Calculated properties

Formula; Case; Functional; Remark; Al-I bond length in the transition state (breaking bond) [Å]; abs(ν_imag) at the TS, rigid slab [cm-1]; net Bader charge of the adsorbate at the transition state [e]; ΔE_ZPE‡ for the forward reaction [eV]
reaction Al(acac)I2* → Al(acac)I* + I* on Al-terminated NiAl(100); acac: acetylacetonate; rev-vdW-DF2; the barrier may be too low, as DFT didn't follow the whole path; 3.25; 20; -2.00; 0.01